Relaxed structures from a DFT study of N on As's site at the perfect screw dislocation in GaAs (F-43m)

They can include metastable forms and reference structures, such as a clean host or a free molecule. Learned potentials proposed many of the starting structures, and made any amorphous part.

The defect in the dipole's cell (As287Ga288N, charge +1), relaxed in r2SCAN:
576
Lattice="21.2493 -19.6576 2.0034 20.655 19.6576 -2.0062 0 0 16.0337" pbc="T T T"
Ga 30.115 10.225 -0.973
As 27.782 9.463 -0.757
Ga 13.84 6.896 -0.676
As 13.843 9.353 -0.748
As 25.474 6.18 -0.565
Ga 16.147 10.214 -0.612
Ga 23.128 10.26 -0.57
As 16.135 12.683 -0.589
Ga 25.433 13.557 -0.595
As 18.512 6.13 -0.505
Ga 20.825 6.966 -0.488
As 20.812 9.423 -0.532
As 23.116 12.718 -0.508
Ga 18.458 13.482 -0.479
Ga 18.543 3.676 -0.358
As 18.44 15.933 -0.324
Ga 20.736 16.787 -0.299
As 20.613 19.236 -0.059
Ga 40.656 0.398 -0.016
Ga 5.779 0.48 0.113
Ga 30.082 0.567 0.307
As 25.715 -3.653 0.391
Ga 14.125 -2.955 0.386
As 5.684 2.921 0.388
Ga 35.953 3.593 0.42
Ga 28.032 -2.809 0.482
As 33.708 2.615 0.564
Ga 8.001 3.695 0.624
As 11.856 -3.882 0.696
As 8.008 6.161 0.738
As 30.409 -6.947 0.845
Ga 11.816 -6.299 0.775
Ga 31.299 6.95 0.906
As 10.336 9.4 0.987
As 31.299 9.408 0.983
As 9.465 -6.974 1.119
Ga 10.329 6.939 1.067
Ga 32.714 -6.141 1.207
As 28.951 6.251 1.215
Ga 12.666 10.175 1.213
As 32.712 -3.66 1.296
As 12.728 2.787 1.333
Ga 28.967 3.829 1.293
Ga 26.621 10.278 1.291
As 15.018 6.097 1.374
Ga 24.309 6.997 1.447
As 17.317 9.4 1.413
As 24.3 9.454 1.419
As 26.619 12.741 1.363
Ga 14.981 13.453 1.43
Ga 7.041 -2.77 1.528
Ga 15.032 3.637 1.523
As 21.996 6.158 1.524
Ga 17.329 6.938 1.47
Ga 19.636 10.221 1.472
As 19.621 12.676 1.521
Ga 21.932 13.517 1.518
As 4.739 -3.639 1.584
Ga 35.05 -2.925 1.595
As 26.678 2.906 1.577
As 10.711 -0.567 1.665
As 19.716 2.856 1.683
Ga 22.021 3.701 1.667
As 21.897 15.971 1.678
As 34.919 -0.487 1.809
Ga 12.946 0.371 1.922
Ga 26.645 0.437 1.891
As 17.511 -0.449 2.027
As 24.37 -0.394 1.979
Ga 2.248 0.434 1.991
Ga 19.805 0.407 1.974
Ga 37.231 0.362 1.996
As 6.951 -0.334 2.097
As 19.988 -16.816 2.292
Ga 22.294 -15.962 2.305
As 22.207 -3.689 2.291
Ga 17.576 -2.903 2.28
Ga 24.51 -2.836 2.329
As 22.277 -13.507 2.448
As 19.929 -6.99 2.447
As 15.275 -3.75 2.408
As 37.165 2.806 2.374
Ga 4.526 3.726 2.407
Ga 17.621 -12.757 2.493
Ga 24.59 -12.667 2.52
As 17.623 -10.294 2.547
Ga 19.935 -9.45 2.496
Ga 15.285 -6.206 2.544
Ga 22.238 -6.145 2.451
As 15.31 -13.598 2.594
As 24.593 -10.207 2.552
As 26.914 -6.906 2.611
As 29.277 -3.631 2.617
Ga 10.614 -2.914 2.616
Ga 26.906 -9.363 2.684
As 9.174 3.012 2.726
Ga 32.506 3.601 2.704
Ga 12.973 -9.478 2.762
As 12.975 -7.028 2.776
Ga 29.245 -6.1 2.792
As 32.488 6.077 2.826
Ga 30.053 0.604 2.911
Ga 30.119 10.244 3.04
Ga 9.069 0.606 3.072
As 11.523 6.109 3.139
As 33.921 -7.032 3.202
Ga 8.293 -6.103 3.189
As 30.148 3.006 3.248
Ga 11.523 3.641 3.234
Ga 13.841 6.919 3.338
Ga 27.79 7.007 3.274
As 13.833 9.381 3.269
As 27.789 9.464 3.268
As 8.315 -3.63 3.364
Ga 31.576 -2.921 3.36
As 25.475 6.187 3.445
Ga 16.152 10.194 3.412
Ga 23.123 10.254 3.439
As 16.145 12.649 3.449
Ga 25.426 13.549 3.407
As 18.502 6.126 3.502
Ga 20.818 6.96 3.518
As 20.807 9.416 3.475
As 23.11 12.711 3.497
Ga 18.456 13.483 3.536
As 36.225 -3.754 3.58
Ga 3.542 -2.833 3.647
As 16.221 2.815 3.588
Ga 25.5 3.731 3.565
Ga 38.524 -2.906 3.699
As 23.196 2.889 3.689
Ga 18.531 3.666 3.651
As 18.428 15.938 3.688
Ga 20.727 16.791 3.718
As 38.455 -0.456 3.947
As 27.931 -0.335 3.88
As 3.366 -0.393 3.982
As 20.976 -0.42 3.999
Ga 16.27 0.374 3.972
Ga 23.258 0.439 3.967
Ga 33.905 0.372 4.012
Ga 40.743 0.4 4
As 20.633 19.24 3.996
As 13.941 -0.479 4.073
Ga 5.639 0.437 4.072
As 23.47 -16.775 4.287
Ga 18.815 -16.005 4.33
As 18.746 -3.725 4.297
Ga 21.046 -2.871 4.268
As 31.682 -0.578 4.309
Ga 18.767 -6.182 4.446
As 25.702 -3.637 4.395
Ga 14.082 -2.926 4.394
As 5.704 2.906 4.396
Ga 35.995 3.626 4.445
As 18.801 -13.547 4.477
As 25.758 -13.476 4.531
Ga 21.112 -12.701 4.462
As 21.108 -10.242 4.504
Ga 23.422 -9.401 4.54
As 16.459 -7.024 4.533
As 23.417 -6.941 4.48
Ga 28.006 -2.77 4.453
Ga 14.149 -12.77 4.64
Ga 16.462 -9.481 4.568
Ga 25.731 -6.098 4.571
As 33.693 2.777 4.629
Ga 28.072 -12.656 4.703
As 14.151 -10.316 4.715
As 28.076 -10.203 4.71
As 11.748 -3.662 4.683
Ga 7.994 3.832 4.683
Ga 11.765 -6.149 4.777
As 7.987 6.255 4.761
Ga 30.403 -9.424 4.941
As 30.415 -6.97 4.857
Ga 31.295 6.923 4.901
As 10.34 9.414 4.997
As 31.297 9.387 4.983
As 9.456 -6.949 5.138
Ga 10.333 6.956 5.074
Ga 32.767 -6.301 5.204
As 28.972 6.157 5.235
As 32.811 -3.887 5.283
Ga 28.972 3.691 5.348
Ga 12.667 10.185 5.256
Ga 26.61 10.287 5.297
As 12.72 2.737 5.373
As 15.013 6.078 5.381
As 17.319 9.389 5.436
As 24.296 9.449 5.427
As 26.602 12.74 5.374
Ga 7.058 -2.812 5.505
Ga 15.029 3.611 5.541
As 21.991 6.158 5.531
Ga 17.326 6.926 5.488
Ga 24.304 6.991 5.458
Ga 19.638 10.218 5.481
As 19.628 12.675 5.531
Ga 14.982 13.451 5.455
Ga 21.939 13.52 5.528
As 4.742 -3.654 5.586
Ga 35.076 -2.954 5.598
As 26.654 2.921 5.587
Ga 9.027 0.554 5.681
As 19.716 2.856 5.687
Ga 22.022 3.703 5.671
As 21.906 15.978 5.687
As 35.138 -0.504 5.924
Ga 26.76 0.482 5.864
As 17.509 -0.458 5.975
As 6.814 -0.39 6.029
As 24.454 -0.378 5.99
Ga 19.792 0.404 5.95
Ga 37.379 0.375 6.015
Ga 12.85 0.33 6.137
Ga 2.271 0.438 6.051
As 20.005 -16.81 6.296
Ga 22.306 -15.961 6.311
As 22.219 -3.679 6.308
Ga 17.567 -2.908 6.274
Ga 24.524 -2.823 6.347
As 15.267 -3.76 6.388
As 37.201 2.809 6.385
Ga 4.528 3.73 6.391
As 22.288 -13.505 6.455
Ga 17.633 -12.736 6.506
Ga 24.598 -12.664 6.531
Ga 19.942 -9.438 6.509
As 19.935 -6.98 6.462
Ga 15.282 -6.216 6.538
Ga 22.246 -6.137 6.464
As 15.322 -13.573 6.611
As 17.629 -10.278 6.562
As 24.592 -10.208 6.56
As 26.905 -6.927 6.612
As 29.232 -3.653 6.593
Ga 12.968 -9.487 6.735
Ga 26.91 -9.385 6.687
As 12.965 -7.031 6.723
As 9.166 2.87 6.659
Ga 29.225 -6.11 6.787
Ga 10.611 -3.015 6.829
Ga 32.443 3.632 6.781
As 31.67 -0.597 6.907
As 32.472 6.095 6.85
Ga 30.119 10.215 7.049
As 10.692 -0.589 7.087
As 11.508 6.105 7.143
Ga 8.273 -6.113 7.212
Ga 31.571 -3.02 7.169
Ga 11.477 3.642 7.21
As 33.916 -7.021 7.273
As 30.136 2.864 7.334
Ga 13.839 6.894 7.345
Ga 27.786 7.014 7.25
As 13.844 9.35 7.276
As 27.783 9.461 7.26
As 8.273 -3.654 7.404
Ga 16.15 10.203 7.431
Ga 23.128 10.259 7.447
Ga 25.433 13.556 7.423
As 18.513 6.129 7.514
As 25.476 6.179 7.453
Ga 20.825 6.965 7.53
As 20.813 9.422 7.486
As 16.14 12.667 7.479
As 23.116 12.717 7.509
Ga 18.459 13.477 7.545
As 36.218 -3.756 7.611
As 16.245 2.818 7.604
Ga 25.497 3.724 7.604
Ga 38.516 -2.909 7.719
Ga 3.554 -2.825 7.652
As 23.189 2.889 7.697
Ga 18.544 3.674 7.66
As 18.433 15.929 7.696
Ga 20.727 16.787 7.727
Ga 33.817 0.32 7.895
As 38.449 -0.462 8.015
As 3.461 -0.381 8.019
As 20.949 -0.415 7.997
As 27.806 -0.387 7.968
Ga 16.432 0.381 7.975
Ga 23.249 0.438 7.95
Ga 40.726 0.401 8.044
As 20.608 19.233 8.02
As 14.189 -0.504 8.06
Ga 5.771 0.481 8.137
As 23.472 -16.768 8.302
Ga 18.841 -15.99 8.337
As 18.73 -3.718 8.304
Ga 21.033 -2.866 8.273
Ga 30.018 0.55 8.314
As 25.712 -3.653 8.409
Ga 14.125 -2.956 8.403
As 5.683 2.924 8.407
Ga 35.994 3.604 8.447
As 18.813 -13.538 8.484
As 25.766 -13.471 8.544
Ga 21.121 -12.696 8.468
As 21.114 -10.24 8.512
As 16.446 -7.015 8.544
As 23.419 -6.944 8.491
Ga 18.758 -6.175 8.454
Ga 28.027 -2.807 8.495
Ga 16.452 -9.474 8.579
Ga 23.426 -9.4 8.551
Ga 25.734 -6.108 8.579
As 33.689 2.723 8.616
Ga 8 3.698 8.642
Ga 14.141 -12.754 8.653
Ga 28.073 -12.629 8.748
As 14.132 -10.289 8.724
As 28.081 -10.178 8.736
As 11.856 -3.884 8.713
Ga 11.816 -6.301 8.793
As 8.009 6.167 8.756
As 30.411 -6.941 8.859
Ga 31.309 6.922 8.938
Ga 30.414 -9.405 8.952
As 10.34 9.41 9.004
As 31.305 9.388 9.006
As 9.467 -6.982 9.138
Ga 10.33 6.947 9.085
Ga 32.718 -6.135 9.218
As 28.954 6.247 9.235
Ga 12.669 10.186 9.232
As 32.714 -3.653 9.314
Ga 28.971 3.827 9.312
Ga 26.623 10.276 9.308
As 12.728 2.786 9.351
As 15.019 6.094 9.393
As 17.324 9.389 9.444
As 24.302 9.453 9.435
As 26.62 12.739 9.379
Ga 7.041 -2.77 9.546
Ga 15.032 3.635 9.541
As 21.998 6.156 9.541
Ga 17.332 6.93 9.494
Ga 24.311 6.995 9.465
Ga 19.639 10.22 9.492
As 19.625 12.675 9.543
Ga 14.964 13.507 9.479
Ga 21.935 13.514 9.537
As 4.739 -3.64 9.602
Ga 35.053 -2.919 9.613
As 26.682 2.905 9.599
As 10.711 -0.568 9.681
As 19.718 2.854 9.701
Ga 22.023 3.699 9.686
As 21.897 15.967 9.698
Ga 12.946 0.37 9.939
Ga 26.643 0.437 9.93
As 17.511 -0.451 10.045
As 34.908 -0.492 9.998
As 24.369 -0.392 10.009
Ga 2.244 0.435 10.04
Ga 19.806 0.405 9.993
Ga 37.219 0.362 10.018
As 6.952 -0.333 10.116
As 20.008 -16.807 10.312
Ga 22.308 -15.952 10.326
As 22.208 -3.687 10.31
Ga 17.576 -2.904 10.298
Ga 24.511 -2.835 10.349
As 15.275 -3.752 10.425
As 37.171 2.806 10.406
Ga 4.528 3.732 10.429
As 22.288 -13.497 10.466
Ga 17.63 -12.746 10.511
Ga 24.598 -12.659 10.539
Ga 19.938 -9.444 10.515
As 19.929 -6.986 10.465
Ga 22.239 -6.142 10.469
As 15.317 -13.59 10.609
As 17.625 -10.286 10.565
As 24.6 -10.199 10.57
As 26.923 -6.898 10.628
Ga 15.285 -6.208 10.562
As 29.286 -3.62 10.632
Ga 10.614 -2.915 10.633
Ga 26.914 -9.354 10.702
As 9.175 3.014 10.743
Ga 12.973 -9.484 10.78
As 12.974 -7.032 10.793
Ga 29.255 -6.087 10.808
Ga 32.516 3.557 10.783
Ga 30.092 0.604 10.916
As 32.502 6.044 10.869
Ga 9.071 0.608 11.087
Ga 30.122 10.238 11.057
As 33.924 -7.016 11.218
Ga 8.295 -6.106 11.205
As 11.524 6.112 11.155
As 30.149 3.004 11.272
Ga 11.524 3.643 11.251
Ga 27.793 7.005 11.294
As 13.833 9.386 11.285
As 27.791 9.461 11.286
As 8.316 -3.633 11.38
Ga 31.588 -2.911 11.386
Ga 13.842 6.923 11.355
Ga 16.149 10.204 11.429
Ga 25.43 13.546 11.423
As 18.506 6.119 11.521
As 25.476 6.186 11.464
Ga 20.819 6.958 11.535
As 20.811 9.414 11.493
Ga 23.125 10.252 11.455
As 16.143 12.665 11.465
As 23.115 12.709 11.514
As 16.222 2.813 11.604
Ga 25.504 3.731 11.586
Ga 18.458 13.493 11.553
As 36.182 -3.673 11.654
Ga 38.501 -2.907 11.706
Ga 3.541 -2.835 11.665
As 23.198 2.889 11.708
Ga 18.532 3.661 11.669
As 18.416 15.945 11.702
Ga 20.718 16.784 11.733
As 27.968 -0.335 11.905
As 38.341 -0.472 12.019
As 3.376 -0.396 12.012
As 20.976 -0.42 12.021
Ga 16.269 0.373 11.989
Ga 23.258 0.44 11.994
As 20.616 19.233 12.012
As 13.94 -0.481 12.09
Ga 5.645 0.439 12.094
Ga 40.66 0.394 12.061
As 23.471 -16.771 12.312
Ga 18.82 -16.002 12.343
As 18.746 -3.725 12.316
Ga 21.046 -2.871 12.287
As 31.761 -0.569 12.331
Ga 34.083 0.243 12.336
As 25.708 -3.634 12.413
Ga 14.081 -2.927 12.411
As 5.707 2.908 12.416
As 18.804 -13.545 12.495
Ga 21.114 -12.7 12.478
As 21.11 -10.241 12.521
As 23.42 -6.938 12.498
Ga 18.767 -6.182 12.465
Ga 28.014 -2.771 12.473
Ga 35.989 3.633 12.48
As 25.764 -13.469 12.551
Ga 16.462 -9.483 12.588
Ga 23.424 -9.399 12.557
As 16.459 -7.025 12.552
Ga 25.736 -6.096 12.587
Ga 14.152 -12.774 12.66
Ga 28.08 -12.642 12.722
As 14.151 -10.32 12.733
As 28.091 -10.185 12.728
As 11.748 -3.664 12.699
As 33.723 2.709 12.71
Ga 7.996 3.836 12.7
Ga 11.765 -6.15 12.793
As 7.989 6.26 12.778
As 30.445 -6.928 12.874
Ga 31.301 6.918 12.924
Ga 30.42 -9.393 12.957
As 10.344 9.424 13.013
As 31.298 9.384 13.001
Ga 10.335 6.963 13.089
As 9.457 -6.953 13.154
Ga 32.807 -6.234 13.22
As 32.889 -3.797 13.301
As 28.975 6.154 13.255
Ga 12.669 10.197 13.268
Ga 26.61 10.286 13.314
As 12.722 2.736 13.388
Ga 28.977 3.688 13.375
As 15.014 6.077 13.396
As 17.322 9.387 13.444
As 24.297 9.449 13.445
As 26.604 12.739 13.39
Ga 14.957 13.52 13.429
Ga 7.061 -2.812 13.518
As 21.991 6.158 13.548
Ga 17.327 6.924 13.501
Ga 24.303 6.991 13.475
Ga 19.639 10.22 13.495
As 19.63 12.677 13.544
Ga 21.942 13.518 13.542
As 4.746 -3.657 13.601
As 26.66 2.917 13.607
Ga 15.029 3.611 13.556
Ga 35.091 -2.571 13.655
Ga 9.036 0.556 13.694
As 19.716 2.855 13.705
Ga 22.02 3.704 13.688
As 21.909 15.974 13.696
N 35.101 -0.509 13.91
Ga 26.784 0.477 13.888
As 17.506 -0.458 13.992
As 6.826 -0.39 14.044
As 24.469 -0.377 14.009
Ga 36.981 0.22 14.023
Ga 19.789 0.403 13.968
Ga 2.259 0.436 14.067
Ga 12.851 0.329 14.154
As 19.985 -16.818 14.319
Ga 22.293 -15.969 14.333
As 22.222 -3.679 14.326
Ga 17.566 -2.908 14.292
As 15.267 -3.761 14.405
Ga 24.527 -2.822 14.365
As 37.119 2.71 14.408
Ga 4.525 3.727 14.409
As 22.28 -13.512 14.473
Ga 17.633 -12.742 14.525
Ga 24.593 -12.667 14.549
Ga 19.941 -9.441 14.527
As 19.935 -6.982 14.479
Ga 22.247 -6.137 14.481
As 15.322 -13.571 14.633
As 17.629 -10.283 14.581
As 24.592 -10.21 14.576
As 26.91 -6.926 14.629
Ga 15.282 -6.216 14.556
As 29.238 -3.653 14.613
Ga 26.911 -9.385 14.704
As 12.965 -7.031 14.74
As 9.169 2.871 14.674
Ga 12.967 -9.487 14.753
Ga 29.23 -6.109 14.805
Ga 10.612 -3.015 14.845
Ga 32.476 3.631 14.826
As 31.719 -0.609 14.875
As 32.476 6.096 14.874
As 10.695 -0.589 15.104
Ga 8.273 -6.111 15.226
Ga 31.579 -3.03 15.175
Ga 11.48 3.643 15.224
As 11.509 6.107 15.157
As 33.914 -7.003 15.287
Ga 27.783 7.015 15.266
As 8.274 -3.653 15.419
As 30.155 2.875 15.357
As 36.196 -3.656 15.586
Ga 34.008 0.141 15.577
As 16.245 2.819 15.62
Ga 25.495 3.724 15.617
Ga 38.517 -2.897 15.745
Ga 3.558 -2.828 15.664
As 23.187 2.889 15.712
As 38.346 -0.459 15.968
As 3.472 -0.384 16.021
As 20.948 -0.415 16.011
As 27.858 -0.384 15.981
Ga 16.431 0.382 15.992
Ga 23.248 0.438 15.961
As 14.19 -0.503 16.077
As 23.466 -16.771 16.32
As 18.731 -3.718 16.32
Ga 21.033 -2.866 16.289
Ga 18.779 -16.061 16.354
As 18.782 -13.588 16.502
Ga 21.096 -12.725 16.484
As 21.103 -10.261 16.528
As 23.417 -6.952 16.507
Ga 18.758 -6.176 16.471
As 25.762 -13.474 16.561
Ga 16.453 -9.474 16.597
Ga 23.417 -9.412 16.566
As 16.447 -7.015 16.56
Ga 25.733 -6.111 16.594
Ga 14.14 -12.749 16.677
As 14.132 -10.286 16.742
Ga 28.07 -12.632 16.765
As 28.079 -10.182 16.753
Ga 30.412 -9.41 16.97
